Computed values

Calculations on Rb2Cd3ZnF12 (R-3m) with r2SCAN yield a net magnetic moment of 0.11 μB/atom.

With r²SCAN+rVV10, we obtain for KTl2NpBr6 (P21/c) a net magnetic moment of 0.40 μB/atom.

Calculations on Li3W(PO4)2 (C2/m) with r²SCAN+U yield a net magnetic moment of 0.00 μB/atom.

With r²SCAN+rVV10, we obtain for SbP2O6F2 (P-3) a net magnetic moment of 0.00 μB/atom.

With r²SCAN+rVV10, we obtain for Ag2GaSnSe4 (I-4) a net magnetic moment of 0.06 μB/atom.

Calculations on AcFe2I8 (Cm) with r²SCAN+U+rVV10 yield a net magnetic moment of 0.00 μB/atom.

Calculations on Ca2CoIn8 (P4/mmm) with r2SCAN yield a net magnetic moment of 0.00 μB/atom.

With r²SCAN+rVV10, we obtain for C2H8Co2O8P2 (P21/c) a net magnetic moment of 0.00 μB/atom.